Simulation summary

* FeCo₁₄Ge [No. 123], neutral vacant cobalt site (site 3 of 5), 32-atom supercell, referenced to the pure elements: DFT (PBEsol) ΔEf 2.0 eV
* Mo15Co [Pm-3m], neutral Co-on-Mo antisite (site 1 of 4), 32-atom cell, Mo-rich: r2SCAN meta-GGA (remark: doubtful) ΔEf -0.5 eV
* ordered Cd₀.₄Zn₀.₆S₀.₂Se₀.₈ [No. 5], neutral selenium antisite on the sulfur site, 40-atom supercell, referenced to the pure elements: SG4 (remark: doubtful: it includes the strain energy of another functional's geometry) ΔEf 0.1 eV
* MgCd2ZnSe4 [P-42m], neutral Zn-on-Cd antisite, 32-atom cell, from the pure elements: DFT (PBEsol) ΔEf -0.1 eV
* Sc5TeSe5 [P-1], neutral Sc-on-Se antisite (site 1 of 3), 33-atom cell, from the pure elements: HSE06 hybrid DFT (remark: doubtful: it includes the strain energy of another functional's geometry) ΔEf 3.6 eV
* Ni5Si [Pmmn], neutral Ni vacancy (site 2 of 3), 24-atom cell, Ni-rich: MACE-MPA-0 (machine-learned potential) ΔEf 1.2 eV
* ordered Ga₀.₅Al₀.₅P₀.₅As₀.₅ [No. 156], neutral aluminum antisite on the phosphorus site, 36-atom supercell, referenced to the pure elements: HSE06 hybrid DFT (remark: doubtful: it includes the strain energy of another functional's geometry) ΔEf 4.3 eV
* BeCd₂HgTe₄ [No. 25], neutral vacant tellurium site (next to 1 Be), 32-atom supercell, referenced to the pure elements: SCAN+rVV10 (remark: doubtful: it includes the strain energy of another functional's geometry) ΔEf 1.9 eV
* Mg₂Y₃ [No. 123], neutral yttrium antisite on the magnesium site (site 1 of 2), 40-site supercell, μ_Y at the Y-rich limit: MS0 (remark: doubtful: it includes the strain energy of another functional's geometry) ΔEf 0.8 eV
* HfNb3C2N2 [Cm], neutral C vacancy (next to 2 Hf and 4 Nb), 32-atom cell, from the pure elements: DFT (PBEsol) ΔEf 1.2 eV
* La₂Y₃ScTe₆ [No. 2], neutral scandium antisite on the yttrium site (site 2 of 2), 36-atom supercell, referenced to the pure elements: r2SCAN meta-GGA ΔEf 0.6 eV
* Pt5AlSi [P4/mmm], neutral Pt-on-Al antisite, 28-atom cell, from the pure elements: HSE06 hybrid DFT (remark: doubtful: it includes the strain energy of another functional's geometry) ΔEf 3.7 eV
* Al₂S₃ (dialuminum trisulfide) [No. 12], neutral aluminum antisite on the sulfur site (site 3 of 3), 60-site supercell, μ_Al at the Al-rich limit: DFT (PBEsol) ΔEf 2.2 eV
* CaPtSn [P31m], neutral C interstitial, 27-atom cell, from the pure elements: DFT-LDA (remark: doubtful: it includes the strain energy of another functional's geometry) ΔEf 2.2 eV
* Mg₂RhAu₄ [No. 139], neutral rhodium antisite on the gold site, 28-atom supercell, referenced to the pure elements: DFT-LDA (remark: doubtful: it includes the strain energy of another functional's geometry) ΔEf 1.1 eV
* Sr3TiFe2O9 [P-3m1], neutral O vacancy (next to 1 Fe and 1 Ti), 45-atom cell, from the pure elements: HSE06 hybrid DFT (remark: doubtful: it includes the strain energy of another functional's geometry) ΔEf -0.2 eV
* LaRh₆In₅ [No. 65], neutral vacant rhodium site (13-fold site), 36-atom supercell, referenced to the pure elements: r2SCAN meta-GGA ΔEf 0.6 eV
* NaBa₂Ta₃O₉ [No. 164], neutral vacant tantalum site (site 1 of 2), 30-atom supercell, referenced to the pure elements: r2SCAN meta-GGA ΔEf 5.2 eV
* Nb₂Mo₄IrAl [No. 6], neutral niobium antisite on the iridium site, 32-atom supercell, referenced to the pure elements: HSE06 hybrid DFT (remark: doubtful: it includes the strain energy of another functional's geometry) ΔEf 1.0 eV
* Ga₆P₂AsSb₃ [No. 1], neutral vacant gallium site (site 3 of 6), 24-atom supercell, referenced to the pure elements: r2SCAN meta-GGA (remark: doubtful) ΔEf 2.8 eV
* V₁₂MnAl₃ [No. 47], neutral vacant vanadium site (site 2 of 5), 32-atom supercell, referenced to the pure elements: DFT (PBEsol) ΔEf 2.3 eV
* gamma-lead tetragermanate, neutral interstitial hydrogen, 28-atom supercell, referenced to the pure elements: MACE-MPA-0 (machine-learned potential) ΔEf -0.5 eV
* Ca₅Si₂Bi [No. 69], neutral native calcium interstitial, 32-atom supercell, referenced to the pure elements: r2SCAN meta-GGA ΔEf 2.9 eV
* WPdNi₆ [No. 123], neutral vacant palladium site, 32-atom supercell, referenced to the pure elements: r2SCAN meta-GGA (remark: doubtful: the reference from which the result counts may be unsound) ΔEf 1.5 eV
* Nb5Mo3 [P4/mmm], neutral Nb vacancy (site 2 of 3), 32-atom cell, Nb-rich: SevenNet-0 (machine-learned potential) ΔEf 2.8 eV
* ordered Sn₀.₅Ge₀.₅S₀.₅Se₀.₅ [No. 6], neutral vacant sulfur site (site 4 of 4), 32-atom supercell, referenced to the pure elements: r²SCAN+rVV10 (remark: doubtful: it includes the strain energy of another functional's geometry) ΔEf 1.8 eV
* TaNb₂MoS₈ [No. 25], neutral vacant sulfur site (site 2 of 4), 24-atom supercell, referenced to the pure elements: HSE06+D3(BJ) (remark: doubtful: it includes the strain energy of another functional's geometry) ΔEf 2.8 eV
* I (elemental iodine) [No. 13], neutral interstitial xenon, 32-atom supercell, referenced to the pure elements: HSE06+D3(BJ) (remark: doubtful: it includes the strain energy of another functional's geometry) ΔEf 1.5 eV
* ordered W₀.₅Mo₁.₅N [No. 115], neutral native nitrogen interstitial, 24-atom supercell, referenced to the pure elements: HSE06 hybrid DFT (remark: doubtful: it includes the strain energy of another functional's geometry) ΔEf -0.4 eV
* ordered Sn₀.₅Ge₀.₅Se₂ [No. 112], neutral vacant selenium site, 24-atom supercell, referenced to the pure elements: SevenNet-0+D3(BJ) (machine-learned potential) (remark: doubtful: it relaxed to a cell whose proportions differ from the given one's by over 8%) ΔEf 1.0 eV
* Si₇Ge₄Sn₃ [No. 8], neutral vacant tin site (next to 3 Si and 1 Sn), 42-atom supercell, referenced to the pure elements: PET-OMAD-S (machine-learned potential) ΔEf 2.0 eV
* Ba2NiP [R3m], neutral Ni-on-P antisite, 28-atom cell, from the pure elements: BEEF-vdW (remark: doubtful: it includes the strain energy of another functional's geometry) ΔEf 2.4 eV